1. ordered Ge0.2Si0.8C (I-4): r²SCAN ΔHf -0.2 eV atom⁻¹